Calculations on Sc3 Te4 (#12) with PET-MAD-S 1.6 (machine-learned potential) yield a V/N of 29 Å³ per atom.